* the reaction HCOOH* → HCO* + OH* on Ru(0001) precovered with 1.3 hfac per nm², 1.59 nm² cell, hfac: hexafluoroacetylacetonate: RPBE//rev-vdW-DF2 (remark: the clean surface's cell may differ in width) energy of the transition state less that on the clean surface, both relative to the gas 0.03 eV